Within r²SCAN+U, TiO2(B) (C2/m) is found to have a K0 of 198 GPa. In experiments on TiO2 (rutile, P42/mnm), the bulk modulus is 213.6 GPa (single crystal, 298 K, isothermal, ultrasonic). Ta3B4As2 (Immm) was studied in r2SCAN, where its volume per atom equals 13.0 Å^3/atom. The (11-1) surface of Dy2Ru2Sn (C2/c) was studied in RPBE, where its adsorption energy of atomic nitrogen at the GGA-RPBE level equals -0.85 eV. Ga32As7P24N (P-43m) was studied in r²SCANh, where its volume per atom equals 20.3 Å^3/atom. Within r2SCAN, La2N3H3 (Pnma) is found to have a volume per atom of 12.0 Å^3/atom. Mg11Ni24VO36 (Cmmm) was studied in r²SCAN+U, where its E_form equals -1.82 eV per atom. Within r²SCAN+rVV10, LuBiS3 (Pnma) is found to have a magnetization M of 0.00 μB/atom. Within PBEsol, TlPdO2 (Imma) is found to have a magnetization M of 0.00 μB/atom. Ni2InSnO6 (R3) was studied in r2SCAN, where its E_form equals -1.48 eV per atom. A (0001) slab of CaBi2S4 (R-3m) was studied in r2SCAN, where its IP equals 6.76 eV. A (11-1) slab of Rb3AlO3 (C2/m) was studied in r2SCAN, where its IP equals 2.70 eV. Interstitial H in Cu2CdSnTe2Se2 (Fmm2) was studied in a hydrogen-like model (on r²SCAN+rVV10's band mass) (remark: a hydrogen-like estimate), where its ionisation energy of the defect's deepest level with respect to the closer band edge equals 0.01 eV and its donor depth below Ec equals 0.01 eV. lithium nitrate (R-3c) was studied in r2SCAN, where its ion-clamped dielectric constant (r²SCAN) equals 2.56. A (110) slab of ScIr2Al (Fm-3m) was studied in r2SCAN, where its surface formation energy equals 2.22 J/m². Within r²SCAN+rVV10, silver(I) chloride (P63/mmc) is found to have an E_form of -0.60 eV per atom. Experimentally, AgCl (Fm-3m) has a formation enthalpy of -127 kJ/mol (298 K). Li on Mg's site in Mg4As2Te (Fd-3m) was studied in r²SCAN+rVV10, against HSE06's band edges, where its acceptor level above the VBM equals 0.52 eV and its ionisation energy of the defect's deepest level with respect to the closer band edge equals 0.52 eV. Na3Bi2O6 (C2) was studied in r2SCAN, where its volume per atom equals 14.8 Å^3/atom. RbLiO (Cmce) was studied in r²SCAN+rVV10, where its G-modulus equals 24 GPa and its Young's modulus E equals 60 GPa. Sc9Sb3N8 (P-3m1) was studied in r2SCAN, where its volume per atom equals 14.2 Å^3/atom. Rb3Sc8S12 (P-3m1) was studied in r2SCAN, where its G-modulus equals 35 GPa and its Young's modulus E equals 86 GPa. Within r2SCAN, Ba2LuZrHO5 (Cm) is found to have a calculated bandgap of 4.07 eV. Within r²SCAN+U, Sm2MnRhO6 (P21/c) is found to have a D_calc of 7.83 g/cc and an energy above the lowest-energy combination of other phases of 16 meV atom⁻¹. Within r²SCAN, harmonic, Ta3Au2C2 (P-3m1) is found to have a r2SCAN frequency of the lowest optical mode at Γ (negative values denote imaginary frequencies) of 55 cm⁻¹, a highest Γ-point phonon frequency without LO-TO splitting (r2SCAN) of 623 cm⁻¹, a lowest r2SCAN phonon frequency at zone-boundary points q = G/2 (negative if imaginary) of 19 cm⁻¹, a frequency of the most unstable phonon mode from r2SCAN (negative, or 0 if all modes are stable) of 0 cm⁻¹, a highest frequency in the r²SCAN phonon dispersion of 697 cm⁻¹ and a first moment of the normalized r2SCAN phonon density of states of 264 cm⁻¹. A (211) slab of Co24Al5 (I-43m) was studied in r2SCAN, where its surface formation energy equals 2.30 J/m². Cs2MoTeF12 (P1) was studied in r²SCAN+rVV10, where its D_calc equals 4.26 g/cc, its energy above the lowest-energy combination of other phases equals 27 meV atom⁻¹ and its E_coh per atom equals 4.04 eV per atom. Mo4SiB4 (P-4m2) was studied in r2SCAN, where its magnetization M equals 0.00 μB/atom. A (203) slab of Fe3AlN4 (P-4m2) was studied in r2SCAN (remark: may be polar), where its surface formation energy equals 1.89 J/m². A (001) slab of Sc15Zr21B4C36 (Cm) was studied in RPBE (remark: on the second side of (001), O next to Sc, H to C and Sc), where its RPBE energy barrier for H2O dissociation from the molecularly adsorbed state equals 0.16 eV and its transition-state energy ETS for dissociative adsorption of H2O with the RPBE functional equals -0.30 eV. Within r²SCAN+rVV10, KNaNb2Te4 (P-3m1) is found to have a K0 of 51 GPa. PrPdGa2 (Cmcm) was studied in r2SCAN, where its K0 equals 94 GPa. Within r2SCAN, Fe3Co2Si5 (P212121) is found to have a volume per atom of 10.8 Å^3/atom. Within r²SCAN+rVV10, PmCdF5 (P-1) (remark: 4f moments left out) is found to have a magnetization M of 0.00 μB/atom.